DFT results

Crystal & Symmetry & Method & Unscreened plasma energy of free electrons [eV] & Least unscreened plasma energy over polarisations [eV] & Lowest plasmon [eV] & Plasmonic quality −ε1/ε2 at 633 nm & Sunlight absorbed by an opaque piece [%] & Daylight through a 10 nm film [%] \\
\hline
tetragonal ordered RhIn0.2Al0.8 & P4/mmm & DFT-r2SCAN & 4.63 & 4.57 & 19.34 & 0.05 & 45 & 31 \\